Computed values

monoclinic CuMg(SeO4)2 (space group P2_1/c, monoclinic), temperature: 600 K / DFT-r2SCAN / 3rd-order/2nd-order force ratio in percent for thermal displacements with classical statistics: 22 / four-phonon scattering as a percentage of all scattering of heat-carrying phonons: 20 / percentage of κ_lat carried by phonon coherences: 26
La4N2S3 (space group Pnnm), at 600 K / DFT-r2SCAN / 3rd-order/2nd-order force ratio in percent for thermal displacements with classical statistics: 20 / four-phonon scattering as a percentage of all scattering of heat-carrying phonons: 12 / percentage of κ_lat carried by phonon coherences: 16